{"formula": "HCO* on Ir(111) at an EtCp precoverage of 1.2 nm⁻²", "case": "surface cell area 1.61 nm²", "xc": "rev-vdW-DF2", "shortest bond from adsorbate C to surface Ir [Å]": 2.12, "shortest bond from adsorbate O to surface Ir [Å]": 2.10, "C-H bond length within the adsorbate [Å]": 1.11, "C-O bond length within the adsorbate [Å]": 1.32}